Calculated properties

[WC] Ag9Cu3Sn4 (Pm), Ge substituting for Sn (site 4 of 4), 1 in 8: average DOS within approximately ±0.4 eV of the Fermi level = 0.287 states/eV per atom
[HSE06] MgCrF6 (P312), (11-20) surface, 4.8 Å film (remark: doubtful: this k-mesh is coarse for a metal): EA = 7.10 eV
[PBEsol] Y2Cu3Zn4Al (P-4m2), Pb substituting for Al, 1 in 4: substitutional energy = 0.81 eV
[TM] LaIr3Pt2 (P6/mmm): average DOS within approximately ±0.4 eV of the Fermi level = 0.827 states/eV per atom
[PBEsol] Mg2Cd2Zn3O7 (R3m, rhombohedral), neutral V_Cd center (site 2 of 2), 42-site supercell, all Δμ = 0 relative to the elemental phases: E_f = 4.55 eV
[PET-MAD-S 1.6 (machine-learned potential)] Ta3Mo (Fm-3m, cubic), neutral V_Ta center (next to 8 Ta), Ta-rich limit, 32-atom supercell: E_f = 2.18 eV
[HSE06] (11-20) AuGa surface (P6_3/mmc, hexagonal), 5.8 Å thick film (remark: doubtful: it includes the strain energy of another functional's geometry): E_surf = 0.79 J/m2
[GAM] KTaO3 (C2/m), neutral O vacancy (site 2 of 3), 30-atom cell: calculated widest band gap in the vicinity of the Fermi level = 2.519 eV, calculated occupied-unoccupied gap = 0.150 eV; vs expt.: undoped KTaO3 (perovskite, Pm-3m): band gap = 3.6 eV
[r2SCAN] LiBa3SrB3N6 (R-3m, rhombohedral): average electron effective mass = 0.40 mₑ
[r2SCAN+SOC] Y2Ge (P31m), neutral Y vacancy (12-fold site), 27-atom cell: average DOS within approximately ±0.4 eV of the Fermi level = 1.005 states/eV per atom
[HSE06] MgRhNiIn (F-43m), (110) surface, 6.6 Å film: average DOS within approximately ±0.2 eV of the Fermi level = 0.287 states/eV per atom
[HSE03] Ag2Te2S (P-1, triclinic), Bi_Te center (next to 3 Ag and 1 Te), 1/12 substitution: average DOS within approximately ±0.4 eV of the Fermi level = 0.338 states/eV per atom
[MS2] Ni3Ti-type TiPt3, Sr_Ti center (site 2 of 2), 1/12 substitution (remark: doubtful: it includes the strain energy of another functional's geometry): substitutional energy = 2.61 eV
[GW (G0W0 from r2SCAN)] InGa2P2Sb (Cm, monoclinic): calculated band gap = 0.81 eV
[r2SCAN] ordered GaTe0.5S0.5, Zn_Ga center (next to 1 Ga, 1 S and 2 Te) in a sheet, 1/16 substitution: net μ_spin per cell = 1 Bohr magnetons, maximum atom-resolved spin moment = 0.105 Bohr magnetons
[vdW-DF-cx] (110) Ba2Bi2S5 surface (C2/m, monoclinic), 9.7 Å thick film: EA = 2.58 eV